crystal & case & functional & remark & result \\
\hline
gallium zinc oxide (amorphous, 2 Ga per 1 Zn) & Ga atom (with a share of the trapped electrons; neighbours O at 1.88, 1.94, 2.11 and 2.24 Å; nearest metal Ga at 2.46 Å; 1.87 Å from the defect) at an O vacancy (charge 0; the missing O was bonded to 3 Ga; nearest metals Ga at 1.5 Å, Ga at 1.9 Å, Ga at 2.2 Å, Ga at 3.1 Å and Zn at 3.4 Å) & LAK ΔSCF on r²SCAN geometries & not checked against measurements; a learned potential made the glass; includes a lasting rearrangement of the glass & Ga 2p BE shift vs. mean Ga BE of the defect-free film -0.40 eV \\
amorphous In-Ga-Zn oxide (In:Ga:Zn = 1:4:1) & H atom (neighbours Ga at 1.60 Å (which has 4 O); nearest O at 2.78 and 2.80 Å) at an O vacancy holding one H (charge +1; as H on metal; the missing O was bonded to 1 In and 2 Ga; nearest metals Ga at 2.1 Å, In at 2.5 Å, Ga at 2.6 Å, Ga at 3.2 Å and Ga at 3.4 Å) & r2SCAN meta-GGA & such values missed their lab check, which had only other elements; a learned potential made the glass & ²H quadrupolar coupling constant (C_Q) 0.068 MHz; electric-field-gradient (EFG) asymmetry η 0.03 \\
HfO2:(Sc,P) in the polar Pca2₁ phase, on 3.12% and 3.12% of cation sites respectively & zero stress, single Hf30ScPO64 SQS, homogeneous polarization switching via Pbcm, O ions crossing the cation planes & DFT-LDA & the same calculation in r2SCAN+rVV10 missed its lab check; real films switch at far lower fields & homogeneous-switching coercive field from the path's steepest slope, forward 31.9 MV/cm; intrinsic coercive field from the maximum slope of the switching path, backward 32.0 MV/cm \\
aqueous cleavage of the B-O bond of B(OH)2-OPO(OH)2 (a cluster model of borophosphosilicate glass) by water (helped by H3PO4) & 3 extra explicit H2O, [etchant] = 1 M, associative pathway & LC-ωPBE-D3(BJ)/SMD//B3LYP-D4 & this method missed its lab check & relative Gibbs energy of the pre-reactive complex (25 °C, separated reactants as zero) -12.4 kJ/mol \\
aqueous cleavage of the Si-O bond of Si-OH at a corner of the cube Si8O12, whose other corners bear H (a cluster model of SiO2) by OH⁻ & 3 extra explicit H2O, [etchant] = 1 M, associative pathway & r²SCAN-D4/SMD//B3LYP-D4 & this method missed its lab check & Δ‡G at 25 °C (greatest increase from the reactants or any preceding local minimum) 64.6 kJ/mol; log10 of the per-bond transition state theory rate in s⁻¹ at 25 °C in 1 M etchant 1.5 \\
silicon & Ge_Si-F_i, spin-polarized, total moment 1 μB at charge state 0 and 0 μB at charge state -1, not the lowest-energy structure but a metastable one at charge state 0 & DD-r²SCAN & one charge is never the lowest (negative U); the pair isn't bound at some charges & generalised configuration coordinate offset ΔQ between the 0 and -1 charge states 1.22 amu^½ Å; maximum ionic displacement between the 0 and -1 charge states 0.10 Å \\
hydrolysis of the Si–N bond in the silicon nitride cluster model SiF3-NHSi(NH2)3 by water in aqueous solution & neat H₂O, associative path, 3 added explicit H₂O & ωB97M-V/SMD//B3LYP-D4 & this method missed its lab check & relative Gibbs energy of the pre-reactive complex (25 °C, separated reactants as zero) 13.3 kJ/mol; Gibbs free energy at 25 °C of adduct intermediate Int1 referenced to the infinitely separated reactants 13.2 kJ/mol; relative free energy at 25 °C of the adduct formed as the second intermediate, with the sum of the isolated reactants set to zero -39.2 kJ/mol; G(TS3, H transfer) − G(isolated reactants) at 25 °C 17.2 kJ/mol; G(INT3, adduct) − G(separated reactants) at 25 °C -18.0 kJ/mol; Gibbs free energy of TS4 (Si–N cleavage and H transfer) relative to the separated reactants at 25 °C 1.8 kJ/mol \\
hydroxylated monoclinic ZrO2(-111), with 2.3 terminal OH, 2.3 bridging OH and 2.3 H2O per nm² & reaction O-H* + SiH2(NEt2)2 → O-SiH2(NEt2)* + HNEt2 (first ligand exchange), 1.33 nm² cell & r²SCAN+rVV10 & not checked against measurements & E_ads of the unreacted molecule (negative = bound) -1.10 eV; reaction energy ΔE, separated reactants → separated products -0.99 eV; energy of the separated products relative to the separated reactants, at the best site found -1.33 eV; ΔE_rxn from the separated reactants to the adsorbed products, prior to desorption -1.43 eV; desorption energy E_des (gaseous product) 0.43 eV \\
amorphous SiO2 with 4.1 OH per nm² & band of the Si-O stretch of OH bonded to Si (mixed with the bend of OH bonded to Si; motion of the slab's own bonds; the higher in wavenumber of 2 such; one mode per cell) at the reacting site before the step O-H* + Si(nPr)(OMe)3 → O-Si(OMe)3* + C3H8, 1.5 nm² cell & GGA-PBEsol & such values missed their lab check in r2SCAN+rVV10; one small patch, and a learned potential made the glass & harmonic frequency 1057 cm-1 \\
magnesium oxide & F_O-V_Mg, charge +1, spin 1, about Cs symmetry, nucleus: F with 5 Mg at 2.08 to 2.20 Å, part of the defect, 4.32 Å from the atom with the most spin & DD-PBE0 on HSE06 geometries & HSE06, which gave the structure, may spread the hole too far & isotropic ¹⁹F hyperfine coupling constant -3.27 MHz; anisotropic ¹⁹F hyperfine constant b (A∥ = a + 2b) 2.14 MHz; net spin within the atom's Voronoi cell 0.000 electrons \\
fluorinated monoclinic HfO2(001), with 7.6 bridging F per nm² & Si atom (in F3Si; bonded to 3 F, and to O of the surface) of reacted SiF4 (split into F3Si (on Hf and O) and F (on Hf)), coverage 0.95 per nm² & r²SCAN ΔSCF on r²SCAN+rVV10 geometries & not checked against measurements; one of several forms of this termination; the surface is metastable, as it has a lower form; other products may be lower & Si 2p3/2 CLS relative to Si coordinated to 4 F in an isolated SiF4 molecule -1.54 eV; initial-state contribution to the Si 2p3/2 core-level shift relative to Si bonded to 4 F in gas-phase SiF4 0.20 eV; Si 2p3/2 core-level shift minus its initial-state part, relative to Si bonded to 4 F in gas-phase SiF4 -1.74 eV \\
platinum at the [1-10] tilt Σ3 (111) symmetric coincidence-site-lattice grain boundary in BCC Mo & lowest-energy interstitial site, one solute atom per 0.69 nm² & r2SCAN meta-GGA & this method missed its lab check & solute binding energy relative to a substitutional site in bulk Mo, negative if bound -0.21 eV \\